{"formula": "BAs", "sg": "F-43m", "case": "under a constant hydrostatic tension of 2 GPa, in tension along [100], other stresses relaxed, stress and strain counted from the hydrostatic state", "xc": "DFT (r2SCAN)", "smallest boron–arsenic separation at maximum stress between atoms that were neighbours at zero strain [Å]": 2.33, "length of the longest original B–As bond at the stress maximum [Å]": 2.33}